Crystal & Space group & System & Method & Remark & Result \\
\hline
HfO2/SiO2 on Si(001) & - & added O atom (bonded to 2 Si at 1.61 to 1.65 Å with an angle of 137°; 0.8 Å into the Si from the Si/SiO2 interface at the channel's upper face) at interstitial O (charge 0; 0.8 Å into the Si from the Si/SiO2 interface at the channel's upper face) in a stack & r2SCAN ΔSCF on HSE06 geometries & atoms' shifts narrowly missed their lab check; one small model of the interface; includes this model's interface dipole & O 1s XPS peak shift on the binding-energy scale, measured from the mean position inside the defect-free amorphous SiO2 covering the top of the channel -1.10 eV \\
BN & F-43m & Be on B's site next to a vacancy of N, charge +2 & r2SCAN & such values missed their lab check & initial-state N 1s core-level binding-energy shift relative to the perfect crystal, averaged over 3 atoms 1.9 Å from the defect center 0.25 eV; initial-state N 1s core-level binding-energy shift relative to the perfect crystal, averaged over 3 atoms 2.7 Å from the defect center 1.67 eV; initial-state N 1s core-level binding-energy shift relative to the perfect crystal, averaged over 3 atoms 3.3 Å from the defect center 1.78 eV \\